Formula	Symmetry	Case	experimental value	Functional	Remark	Result
monoclinic Hg1 Se1 Te7 Zn7	Pm, #6	neutral Te vacancy (V$_{Te}$) (site 2 of 7), 32-atom supercell	-	DD-r²SCANH+SOC	-	calculated widest DOS gap near the Fermi level E$_F$ 1.544 eV; calculated energy separation between the highest filled and lowest empty states 1.544 eV
anticotunnite magnesium silicide	-	Ca substitutional on Mg (Ca$_{Mg}$) (13-fold site), 1-in-32 replacement	-	LDA	-	density of states N(E) averaged over approximately E$_F$ ± 0.4 eV 0.214 states/eV per atom
orthorhombic Au1 Ca1 Si3 Sr1	Fmmm, #69	As substitutional on Si (As$_{Si}$) (site 1 of 2), 1-in-12 replacement	-	PET-OMAD-S (machine-learned potential)	-	ΔE$_{sub}$ -0.11 eV
cubic Ir1 Pt1 Si1	F$\bar{4}$3m, #216	(110) surface, d$_{slab}$ = 6.0 Å	-	r²SCAN+D3(BJ)-ATM	doubtful: it includes the strain energy of another functional's geometry	specific surface energy 2.48 J m⁻²
tetragonal As2 Ni4 Sc1	P4$_2$/mnm, #136	(001) surface, d$_{slab}$ = 5.6 Å	-	r2SCAN	-	density of states N(E) averaged over approximately E$_F$ ± 0.2 eV 0.928 states/eV per atom
VCrMnGe	F-43m	(110) surface, 6.1 Å film	-	r²SCAN+rVV10	doubtful: it includes the strain energy of another functional's geometry	specific surface energy 2.02 J m⁻²
tetragonal Fe1 Hf2 In1	P4/mmm, #123	-	-	MACE-MPA-0 (machine-learned potential)	-	incompressibility 112 GPa
hexagonal MgO (magnesia)	P6$_3$mc, #186	(11$\bar{2}$0) surface, d$_{slab}$ = 8.1 Å	MgO (Fm-3m): ionisation energy 6.7 eV (MIES)	r2SCAN	-	ionisation energy 5.73 eV
MnRuCoSn	F-43m	-	-	PBEsol+DMFT	-	maximum long-time d-shell magnetic moment in the paramagnetic phase 3.566 Bohr magnetons; largest instantaneous d-electron local moment 3.726 Bohr magnetons
monoclinic Mg2 Mo1 N4 W1	C2/m, #12	-	-	SevenNet-0 (machine-learned potential)	-	formation energy -0.80 eV/atom
triclinic Mg4 Pb4 S3 Se4 Te1	P1, #1	-	-	PBEsol	-	hole eff. mass (directional harmonic avg.) 0.404 m0; enthalpy of mixing ΔH$_{mix}$ from the C2/m end members MgPbSSe and MgPbTeSe 9.574 meV atom⁻¹
BaCaSi	Pnma	(010) surface, 5.0 Å film	-	r2SCAN	-	average distance from each atom to its closest neighbor 3.012 angstrom; z$_{max}$ − z$_{min}$ of the slab's atomic positions 3.359 angstrom; shortest interatomic distance 2.905 angstrom
LaAgCu	C2/m	(110) surface, 7.7 Å film	-	HSE06	-	E$_{vac}$ − E$_F$ 2.37 eV
tetragonal Cu1 Ir4 La2 P3	P$\bar{4}$m2, #115	-	-	r2SCAN	-	cell length a 4.143 angstrom; unit-cell parameter c 9.887 angstrom
tetragonal Pd2 V3	I4/mmm, #139	Ta substitutional on vanadium (Ta$_{V}$) (13-fold site), 1-in-15 replacement	-	r²SCAN+SOC	-	density of states N(E) averaged over approximately E$_F$ ± 0.4 eV 0.852 states/eV per atom
orthorhombic As1 S1 Y1	Pnma, #62	-	-	r2SCAN	-	formation energy -1.82 eV/atom
rhombohedral Fe4 Mn1	R$\bar{3}$m, #166	-	-	PBEsol	-	cell length a 3.932 angstrom; unit-cell parameter c 12.06 angstrom
MoSi2-type Ti2Pd	I4/mmm	Rh substituting for Pd, 1 in 9	-	HSE06	-	density of states N(E) averaged over approximately E$_F$ ± 0.4 eV 0.509 states/eV per atom
rhombohedral Ni3 Pt1	R$\bar{3}$m, #166	(10$\bar{1}$0) surface, d$_{slab}$ = 4.5 Å	-	HISS	-	E$_{vac}$ − E$_F$ 4.63 eV
Ca3Pt2Ge3	P21/m	neutral Ge vacancy (9-fold site), 32-atom cell	-	r²SCAN+SOC	-	density of states N(E) averaged over approximately E$_F$ ± 0.4 eV 0.467 states/eV per atom
hexagonal C2 Nb4 Sn1 Zn1	P$\bar{6}$m2, #187	neutral Sn-on-Nb antisite defect (Sn$_{Nb}$) (site 1 of 2), 32-atom supercell	-	r2SCAN	-	density of states N(E) averaged over approximately E$_F$ ± 0.4 eV 0.493 states/eV per atom
hexagonal Al1 Ce1 H2 Ir1	P6$_3$/mmc, #194	neutral H vacancy (V$_{H}$), relative to the pure elements, supercell of 30 atoms	-	PBEsol	-	formation energy 0.86 eV
Cs2TlCl5	I4mm	(100) surface, 15.4 Å film	-	HSE06	-	calculated min. direct gap 3.614 eV
alpha-YDS	P$\bar{1}$, #2	neutral O vacancy (V$_{O}$) (site 10 of 14), relative to the pure elements, supercell of 44 atoms	-	PBEsol	-	formation energy 5.82 eV
monoclinic Ag8 In5 Ni1	Pm, #6	-	-	r²SCAN+rVV10	-	density of states N(E) averaged over approximately E$_F$ ± 0.4 eV 0.328 states/eV per atom
AlB2As3	I-4m2	Cd substituting for Al, 1 in 9	-	MACE-MPA-0+D3(BJ) (machine-learned potential)	-	ΔE$_{sub}$ 0.86 eV
hexagonal Al1 Ba2	P$\bar{6}$2m, #189	(10$\bar{1}$0) surface, d$_{slab}$ = 22.7 Å	-	r2SCAN	-	E$_{vac}$ − E$_F$ 2.03 eV
monoclinic Sn$_2$O$_3$ (tin sesquioxide)	C2/m, #12	-	-	HISS	-	calculated E$_{gap}$ 2.47 eV
monoclinic La1 Si4 Y3	Cm, #8	-	-	HSE06	-	volume 22.6 Å³/atom
tetragonal Al1 Bi1 O3	P4mm, #99	Sb substitutional on Bi (Sb$_{Bi}$), 1-in-8 replacement	-	RS-DDH	-	calculated widest DOS gap near the Fermi level E$_F$ 3.031 eV; calculated energy separation between the highest filled and lowest empty states 3.031 eV
trigonal In1 Sn2 Te3	P$\bar{3}$m1, #164	(11$\bar{2}$0) surface, d$_{slab}$ = 4.4 Å	-	r2SCAN	-	specific surface energy 0.19 J m⁻²
monoclinic Cu5 Sb1	C2/m, #12	-	-	PBEsol	-	density of states N(E) averaged over approximately E$_F$ ± 0.2 eV 0.266 states/eV per atom; shear modulus (VRH average) 38.46 GPa; VRH Young's modulus 105.2 GPa; Poisson's ratio (Voigt–Reuss–Hill average) 0.367; longitudinal wave velocity of the polycrystalline aggregate 4.453 km/s; polycrystalline transverse sound velocity 2.041 km/s